Calculated properties

KRhO2 (Fd-3m) was studied in TASK, where its calculated direct band gap equals 1.825 eV. Within WC, BiLi2NaCl6 (R3) (remark: without LO-TO splitting) is found to have a top zone-centre optical mode of 294 cm^-1.